When a Ge vacancy near the interface of HfO2 on Ge(001) (3.2 Å into the Ge from interface 1, the upper (001) face of Ge against HfO2, at a site bonded to 4 Ge) is calculated with r2SCAN (remark: one site in one model; shallow levels aren't counted; includes a wider rearrangement of the stack), the thermodynamically stable charge state across the entire band gap of Ge is 2 e. When vanadium replacing aluminum in alpha-Al₂O₃ (charge state -1, total spin 3/2, approximate point group C3) is calculated with DD-PBE0 on HSE06 geometries, the net unpaired spin on all aluminum atoms combined is 0.04 electrons, the net unpaired spin on all oxygen atoms combined is 0.29 electrons and the net unpaired spin on all vanadium atoms combined is 2.66 electrons. We ran r2SCAN+rVV10 on the reaction GeH3Cl(g) → GeH3* + Cl* (dissociative adsorption; the two halves go to facing atoms of two dimer rows) at whichever two nearby dimer atoms give the lowest path (bare Ge and bare Ge) on clean Ge(001)-(2×1) (A = 2.56 nm² per surface cell) and found that its Ge-Ge bond length of the newly formed bond in the product is 2.43 Å and its formed Cl-Ge bond length in the final state (FS) is 2.22 Å. When the gas-phase dissociation BMe3(SMe2) → BMe2(SMe2) + CH3 is calculated with ωB97M-V//ωB97X-D3(BJ) (remark: not checked against measurements), the ΔE_diss(0 K) is 3.83 eV. When an O atom (bonded to 1 N at 1.26 Å and 1 Al at 1.94 Å with an angle of 122°; bonded to the added N; 5.4 Å into the amorphous Al2O3 from the other interface) at an O vacancy with added N (charge +5; 5.0 Å into the amorphous Al2O3 from the interface) in a stack of a-Al₂O₃/a-InGa₃Zn₂O₈ stack is calculated with HSE06 (remark: one small model of the interface; includes a wider rearrangement of the stack; atoms move off their sites), the ground-state intrinsic atomic orbital charge q_IAO of O is -0.38 e. When a Zn atom (bonded to 4 O at 1.87 to 2.01 Å) in amorphous oxide with a metal composition of In:Ga:Zn = 2:1:3 (melt-quench model no. 7, without defects) is calculated with LAK on r2SCAN geometries (remark: such values missed their lab check; a learned potential made the glass; the sign means little, as η is near 1), the ⁶⁷Zn C_Q is 15.2 MHz. We ran ωB97X-D3(BJ) on the protonolysis channel of the gas-phase RhCl(CO)₂ + CH₃C(O)OH reaction leading to Rh(CH₃C(O)O)(CO)₂ + HCl and found that its entropy of activation at 298 K and 1 bar (singlet pathway, from separated reactants) is -179.0 J/(mol K) and its zero-point energy of the singlet transition state relative to the separated reactants is -7.4 kJ/mol. We ran r2SCAN+rVV10 on the etch step SF6(g) → F (on 3 Co) + SF5 (on 2 Co), where the SF5 is held only through its F, with no bond from its S to the surface (SF6 breaking its S-F bond) on bare Co(0001) (0.84 nm² cell) and found that its interatomic F-S distance in the activated complex (bond cleaved by the reaction) is 1.72 Å and its ν_imag of the transition state (lower bound) is 402 cm^-1. We ran r2SCAN on interstitial Pd in TiTaN2 in I41/amd (an ordered alloy) and found that its Pd Bader charge is -0.06 e, its atomic magnetic moment of palladium is 0 μB, its Ω_rel is 25.0 Å³, its minimum Pd-N distance is 1.98 Å and its minimum Pd-Ti distance is 2.22 Å. We ran rev-vdW-DF2 on the band of the symmetric W-F stretch of F bonded to W (one mode per cell) at the reacting site before the step WF4* → WF3* + F* (earlier: WF6 dissociates at its bond to F, then the fragment gives F to the face) on adsorbate-free Ru(0001) (in-plane cell area of 1.0 nm²) and found that its average length of the stretching bonds is 1.858 Å. We ran r2SCAN+rVV10 on the reaction O-Si(SiCl3)Cl2* + N2H4 → O-Si(SiCl3)Cl(NHNH2)* + HCl (co-reactant's ligand exchange; following O-H* + Si2Cl6 → O-Si(SiCl3)Cl2* + HCl; the grafted Si is bonded to one O of the surface; SiCl3 = trichlorosilyl) on α-cristobalite SiO₂(101) slab with 4.9 single Si–OH groups per square nanometer of surface (in-plane supercell area of 1.63 nm²) (remark: this method missed its lab check on barriers; the saddle covers only part of the step) and found that its activation energy Ea measured from the adsorbed state is 0.66 eV, its transition-state energy relative to the separated reactants is -0.41 eV and its overall barrier for reaction and desorption, taken as the largest uphill energy difference from any earlier to any later state is 1.09 eV. We ran r2SCAN + harmonic transition-state theory on an extra F atom in amorphous Ta75Si25 (mean over cells, no tunneling) (remark: not checked against measurements; a most stable site has a host atom moved to another place, and a lower one may have been missed; for H in metallic glasses such barriers are mostly above the measured ones; a learned potential made the glass; may be off by several orders of magnitude) and found that its log₁₀ D (D in m²/s) at 25 °C is -34.5, its log₁₀ D (D in m²/s) at 100 °C is -28.9 and its log₁₀ D (D in m²/s) at 400 °C is -19.0. We ran LAK on r2SCAN geometries on an O atom (bonded to 2 Ga and 1 Zn at 1.82 to 1.98 Å) in amorphous Ga-Zn oxide (Ga:Zn = 5:1) (defect-free, quenched sample 8) (remark: such values missed their lab check; a learned potential made the glass) and found that its ¹⁷O quadrupolar coupling constant C_Q is 4.30 MHz. When Pt5 adsorbed on single-layer 1T-PtSe₂ (minimum-energy surface-parallel geometry) is calculated with r2SCAN+rVV10, the minimum intra-cluster Pt-Pt bond length is 2.53 Å, the shortest distance to a surface Se atom is 2.31 Å, the net Bader charge of the cluster is -0.40 e, the net spin magnetization of the cluster by Hirshfeld partitioning is 1.1 μB and the energy to detach the cluster from the support with its shape held frozen (positive if bound) is 5.76 eV. We ran r2SCAN on B on Si's site next to B on Si's site in 3C-SiC in F-43m (3C polytype, charge 0, Cs symmetry, local vibrational mode: the highest of 4, mainly a stretch of C-B) (remark: may lie within the host's longitudinal optical band) and found that its fractional contribution to the mode's kinetic energy from the defect boron atom whose nearest carbon neighbour is closer is 0.44, its mode KE fraction on one C (1.60 Å from defect B) is 0.41, its greater of the fractional contributions to the mode kinetic energy from the 2 C neighbours 1.71 Å away from the B of the defect is 0.03, its lesser of the fractional contributions to the mode kinetic energy from the 2 C neighbours 1.71 Å away from the B of the defect is 0.02 and its tilt of the local-mode motion from a ⟨111⟩ direction on the defect B lying closer to its nearest C neighbour is 24 deg. When the reaction Ni(CH2CHCH2)(Cp)* → Ni(CH2CHCH)(Cp)* + H* on Si-terminated NiSi2(111) precovered with 5.2 CH3 per nm² (1.15 nm² cell) is calculated with harmonic transition-state theory on optB88-vdW//rev-vdW-DF2 (remark: the same calculation in rev-vdW-DF2 missed its lab check on clean surfaces' barriers; may be too fast, as any rise to the separated fragments isn't counted), the base-10 logarithm of the forward reaction rate constant in s⁻¹ at 200 °C is 2.1, the base-10 logarithm of the forward reaction rate constant in s⁻¹ at 300 °C is 4.1, the base-10 logarithm of the forward reaction rate constant in s⁻¹ at 400 °C is 5.5 and the log₁₀ of the reaction probability per gas-surface collision at 300 °C, without blocking by the layer is -7.7.